RPBE//rev-vdW-DF2 predicts that Rh(CH2CHCH2)3* → Rh(CH2CHCH2)2* + CH2CHCH2* on Rh(111) (remark: it probably has a faster way to split; the saddle is mainly another motion than the bond's breaking) has an energy of the transition state relative to the gas-phase reactant of 0.82 eV.